DFT results

Crystal, Symmetry, Case, Functional, Remark, Result
bare α-Al2O3(0001), -, "gain peak (mostly the C-H stretch of CH3 bonded to N; the 2nd highest in wavenumber of 3 such) in the infrared difference spectrum (after less before, reacting groups only, field normal to the surface, 20 cm-1 line width) of the step SiMe3(NMe2) → SiMe3* + NMe2*, 1.4 nm² cell", r²SCAN+rVV10, not checked against measurements; the product may have lower forms, "gain in integrated IR intensity per cell, taken as that of one line of matching height 100 km/mol"
2×1-reconstructed Si(100) with both atoms of each dimer terminated by one H apiece, -, "reaction Si-H* + SiHCl3 → Si-Cl* + SiH2Cl2, 1.18 nm² slab cell, gas phase at 10 Pa", transition-state theory on ωB97M-V//r²SCAN+rVV10, r2SCAN+rVV10 missed its lab check on sticking probabilities, "Arrhenius activation energy of the reaction from the adsorbed state at 250 °C 1.73 eV; log10[k(250 °C)/s⁻¹] for the adsorbed precursor state reacting -4.2; log10 of the reverse rate constant in s⁻¹ at 250 °C -3.7; base-10 logarithm of the reactive sticking coefficient, 250 °C -17.5"
amorphous HfO2 with 6.7×10¹⁴ OH/cm², -, "reaction [C2H3O2]* + HfCp2Cl2 → Cl* + [C2H3O2]Hf(C5H5)2Cl* (HfCp2Cl2 = dichlorobis(cyclopentadienyl)hafnium) at a full inhibitor layer of acetic acid (bound by AcOH + OH* → C2H3O2* + H2O; 6.7 per nm²), less one molecule per cell,, 1.19 nm² surface unit cell", HSE06-D3(BJ)//r²SCAN+rVV10, not checked against measurements; one patch of a glass that a learned potential made, "reaction energy to the adsorbed products, relative to the separated reactants 0.27 eV"
Cl_O in low-density a-InGaZnO4 (5.53 g/cm³), -, -, hybrid DFT (HSE06), a learned potential made the glass; not checked against measurements; the sites that gave a value needn't be typical, "standard deviation over sites of the reaction energy for filling the O vacancy from ½Cl2 (charge 0 when empty, +1 when filled, Fermi level at the CBM) 0.46 eV; standard deviation over sites of the reaction energy for filling the O vacancy from ½Cl2 (charge +2 when empty, +1 when filled, Fermi level at the CBM) 0.65 eV"
α-quartz SiO2(0001) with 9.7 geminal silanols per nm², -, "ordered monolayer of the aminosilane C12H29NSi (O-H* + R-SiMe2(NMe2) → O-SiMe2R* + HNMe2, R = octyl)", BEEF-vdW on rev-vdW-DF2 geometries, this kind of calculation missed its lab check, "surface density that minimises the energy per adsorbed molecule (1.95, 2.44 and 3.25 compared) 1.95 molecules/nm²"
clean Mo(110), -, "reaction Hf(MeCp)2Me(OMe) → Hf(MeCp)2(OMe)* + Me* (Hf(MeCp)2Me(OMe) = methoxo(methyl)bis(methylcyclopentadienyl)hafnium), 1.12 nm² surface unit cell", r²SCAN+rVV10, -, d_TS(Hf–C) of the bond cleaved in the reaction 2.62 Å; lower limit of the transition-state imaginary frequency 268 cm⁻¹
4H-SiC, P63mc, "Se on Si's site next to a vacancy of Si, in the lowest form on its migration path", hybrid DFT (HSE06), a rival form or path lies close; the supercell may bias an open shell's anisotropy; not checked against measurements, "lowest eigenvalue of the elastic dipole tensor in charge state +1, with the Fermi level at the VBM (positive for lattice expansion) -26.1 eV; intermediate principal value of the elastic dipole tensor (positive = expansive) for charge state +1, Fermi level at the VBM -3.8 eV; maximum eigenvalue of the elastic dipole tensor P_ij for q = +1 and E_F = E_VBM (positive = expansive) 4.7 eV"
amorphous In-Ga-Zn oxide (In:Ga:Zn = 4:2:3), -, "In atom (bonded to 6 O at 2.11 to 2.31 Å), defect-free, quenched sample 3", HSE06 on r²SCAN geometries, "such values missed their lab check, which had only other elements; a learned potential made the glass", ¹¹⁵In quadrupolar coupling constant C_Q 164 MHz
amorphous phase of Si3N4, -, "one H2 molecule, site of lowest insertion energy in one supercell, nearest atom of the unperturbed glass 2.46 Å from its center, tightest contact H–N 2.21 Å, thermal motion neglected", r²SCAN+rVV10, "a learned potential made the glass; for the intact gas, which may also react with the glass", total Bader charge of the molecule -0.03 e; length of the intramolecular bond (r_intra) 0.748 Å; maximum atomic displacement of the glass 0.05 Å; host strain energy 0.03 eV
dissociation of gaseous MoCl3I⁺ into MoCl2I and Cl⁺, -, -, ωB97M-V//ωB97X-D3(BJ), not checked against measurements, dissociation energy (T = 0 K) 7.63 eV
8-formula-unit cell of α-PbO2-phase TiO2 containing 1 Sr and 2 Ta in place of Ti atoms, -, "lowest-energy configuration found, zero stress, space group C2", r²SCAN+rVV10, not checked against measurements; the α-PbO2-type cell is partly reconstructed; the α-PbO2-type cell's phonons weren't tested, ⟨Ta–X⟩ bond length 2.030 Å; Ta effective coordination number 6.5; ⟨Ti–X⟩ bond length 1.943 Å; Ti effective coordination number 5.5; ⟨Sr–X⟩ bond length 2.445 Å; Sr effective coordination number 7.4
"CH2C(O)CHC(CH2)O* on ScSi(010) (Sc/Si termination, cell with c < a < b)", -, -, optB88-vdW//rev-vdW-DF2, the same calculation in rev-vdW-DF2 missed its lab check, "energy of formation from CH4(g), H2O(g) and H2(g) 2.00 eV"
clean NiO(100) slab, -, "reaction Ni* + BBr3(g) → [1 B in Ni's place, with 1 Br adsorbed]* + NiBr2(g) at a top Ni atom (originally bonded to 5 O), surface unit cell of 1.38 nm²", r²SCAN+rVV10, not checked against measurements, conversion reaction energy -0.49 eV
"amorphous mixed oxide of indium, gallium and zinc in the atomic proportions 1:4:1", -, "O vacancy holding one H (charge 0; as H on metal; the missing O was bonded to 1 In and 3 Ga; nearest metals Ga at 1.8 Å, Ga at 2.0 Å, Ga at 2.4 Å, In at 2.5 Å and Ga at 3.3 Å)", DFT (r2SCAN), not checked against measurements; a learned potential made the glass; this form is never the stable one in HSE06, "standard deviation of the complete electron paramagnetic resonance line shape from hyperfine coupling to indium, gallium and hydrogen nuclei 97.6 mT; standard deviation of the full EPR spectrum due to In, Ga and H hyperfine splittings excluding the largest-contributing nucleus 21.0 mT; normalized participation ratio of the spin density (~170-atom cell) 0.033"
third intermediate in the aqueous cleavage of the Si-O bond of Si(OSiH3)3-OH (a cluster model of SiO2) by HF with HCl, -, "3 further explicit waters, etchant at 1 mol/L, its parts already together, associative path; at this point: adduct", B3LYP-D4/C-PCM, -, length of the Si–O bond to the leaving group 1.707 Å; Si–F bond distance (new bond) 1.690 Å; new bond–leaving group bond angle 89 degrees
SH⁻ + MoCl5 fragmentation channel in DEA to gaseous MoCl5(SH), -, -, r²SCAN-D4//ωB97X-D3(BJ), not checked against measurements, 0 K thermochemical limit for the reaction -1.25 eV